{"compound": "MgHfRhIr", "space_group": "F-43m", "method": "r2SCAN", "wavelength at the reflectance minimum [nm]": 430, "reflectance at the dip [%]": 29}
{"compound": "SrNb3S6", "space_group": "P63/mcm", "method": "r2SCAN", "wavelength at the reflectance minimum [nm]": 390, "reflectance at the dip [%]": 34}
{"compound": "MnCo2", "space_group": "Fd-3m", "method": "r2SCAN", "wavelength at the reflectance minimum [nm]": 610, "reflectance at the dip [%]": 56}
{"compound": "La3Ge5", "space_group": "P-62c", "method": "r2SCAN", "wavelength at the reflectance minimum [nm]": 390, "reflectance at the dip [%]": 43}
{"compound": "Zr2Rh3Si4", "space_group": "Cmce", "method": "r2SCAN", "wavelength at the reflectance minimum [nm]": 410, "reflectance at the dip [%]": 40}
{"compound": "PdSeS", "space_group": "P3m1", "method": "r²SCAN+rVV10", "wavelength at the reflectance minimum [nm]": 740, "reflectance at the dip [%]": 61}
{"compound": "Ta4GaGeC2", "space_group": "P-6m2", "method": "r2SCAN", "wavelength at the reflectance minimum [nm]": 460, "reflectance at the dip [%]": 44}
{"compound": "KYbS2", "space_group": "R-3m", "method": "r2SCAN", "wavelength at the reflectance minimum [nm]": 630, "reflectance at the dip [%]": 11}
{"compound": "LiRuIn2", "space_group": "Fm-3m", "method": "r2SCAN", "wavelength at the reflectance minimum [nm]": 400, "reflectance at the dip [%]": 31}
{"compound": "Mg8RuAg2", "space_group": "Immm", "method": "r2SCAN", "wavelength at the reflectance minimum [nm]": 690, "reflectance at the dip [%]": 62}
{"compound": "Hf2Si", "space_group": "P-62m", "method": "r2SCAN", "wavelength at the reflectance minimum [nm]": 410, "reflectance at the dip [%]": 37}
{"compound": "BaIn2Sn9", "space_group": "R-3m", "method": "r2SCAN", "wavelength at the reflectance minimum [nm]": 560, "reflectance at the dip [%]": 71}
{"compound": "Pt3Au3Te8", "space_group": "R-3m", "method": "r²SCAN+rVV10", "wavelength at the reflectance minimum [nm]": 580, "reflectance at the dip [%]": 43}
{"compound": "Cu5Ge2", "space_group": "R-3m", "method": "r2SCAN", "wavelength at the reflectance minimum [nm]": 510, "reflectance at the dip [%]": 14}
{"compound": "AgBi3O6", "space_group": "Cmc21", "method": "r2SCAN", "wavelength at the reflectance minimum [nm]": 550, "reflectance at the dip [%]": 16}
{"compound": "YAu2Sn", "space_group": "P6_3/mmc", "method": "r2SCAN", "wavelength at the reflectance minimum [nm]": 700, "reflectance at the dip [%]": 44}